First-principles data

Task: estimate the r²SCAN+rVV10 result for ZnTiN2 (space group P21).
Answer: formation enthalpy -1.07 eV per atom

Q: What does r²SCAN give for the (211) facet of Lu3Ru4Ge13 (space group Pm-3n)?
A: The γ_surf is 1.26 J/m2.

Q: What does r²SCAN+rVV10 give for KBa2BiI2 (space group P-3m1)?
A: The magnetic moment is 0.00 μ_B/atom.

Task: estimate the GGA-PBEsol result for Ti4C3As (space group P63/mmc).
Answer: shear elastic modulus 115 GPa and Young's modulus 293 GPa

Task: estimate the r²SCAN result for SrTa2Sb2O9 (space group R32).
Answer: shear elastic modulus 27 GPa and Young's modulus 62 GPa

Task: estimate the GGA-PBEsol result for the (01-15) facet of La2Ni2S (space group R-3m) (non-spin-polarized).
Answer: γ_surf 0.93 J/m2

Q: What does r²SCAN give for TaPt12Sn3 (space group R-3m)?
A: The calculated band gap is 0.00 eV.

Task: estimate the r²SCAN result for LiAg2GaAl2O6 (space group R-3m).
Answer: V/N 10.3 Å^3/atom

Q: What does r²SCAN give for the (101) facet of L10 MnPt?
A: The adsorption energy E_ads of H at the r2SCAN level is -0.58 eV, the adsorption energy E_ads of O at the r2SCAN level is 0.25 eV and the E_ads(H) − E_ads(O) (r2SCAN) is -0.83 eV.

Q: What does r²SCAN give for Li7Pt2Ag9Sn6 (space group P3m1)?
A: The ρ_calc is 8.07 g/cm3, the energy above the lowest-energy combination of other phases is 50 meV atom⁻¹, the E_coh per atom is 3.11 eV per atom and the density of states at the Fermi level is 0.24 per eV per atom.

In the lab, ZnGeN2 (Pna21) shows a band gap of 3.3 eV (approximate value).
Task: estimate the HSE result for ZnGeN2 (space group C222).
Answer: calculated band gap 2.87 eV

Task: estimate the r²SCAN result for BiW2O7 (space group P2/c).
Answer: ρ_calc 8.61 g/cm3, energy above the lowest-energy combination of other phases 39 meV atom⁻¹, E_coh per atom 5.87 eV per atom and density of states at the Fermi level 0.25 per eV per atom

Q: What does r²SCAN+rVV10 give for a V_Hg^{×} center in BaHgSe2 (space group Pca21)?
A: The vacancy-induced change in total magnetic moment is 0.00 μ_B.

Task: estimate the r²SCAN+rVV10 result for ZnInO(PO4) (space group P212121).
Answer: ρ_calc 5.08 g/cm3 and E_coh per atom 4.90 eV per atom

Q: What does r²SCAN+rVV10 give for the (11-20) facet of NaBiTeS (space group R3m)?
A: The γ_surf is 0.57 J/m2.

Q: What does r²SCAN give for the (30-32) surface of Y2TeO6 (space group P321)?
A: The γ_surf is 1.36 J/m2.

Q: What does HSE give for Tl2Sr11Zn23O36 (space group P1)?
A: The V/N is 12.6 Å^3/atom.

Task: estimate the r²SCAN result for Rb2PdSi5S12 (space group P4/n).
Answer: magnetic moment 0.00 μ_B/atom

Task: estimate the r²SCAN result for AgInZrF8 (space group Cc).
Answer: V/N 13.6 Å^3/atom

Q: What does r²SCAN give for the (01-15) facet of Sr4Ru3O12 (space group R-3)?
A: The γ_surf is 0.85 J/m2.

Task: estimate the r²SCAN result for the (10-16) facet of MgPt2Si (space group P63/mmc).
Answer: γ_surf 1.43 J/m2

Q: What does r²SCAN+U+rVV10 give for CuSeO4 (space group P-1)?
A: The bulk modulus B0 is 52 GPa.

Task: estimate the r²SCAN result for LaRu (space group Cmcm).
Answer: ρ_calc 7.67 g/cm3, energy above the lowest-energy combination of other phases 97 meV atom⁻¹, E_coh per atom 5.26 eV per atom and density of states at the Fermi level 0.77 per eV per atom

As measured, CdTe (F-43m) has a band gap of 1.56 eV (bulk).
Task: estimate the HSE result for CdTe (space group P6422).
Answer: calculated Eg^dir 1.08 eV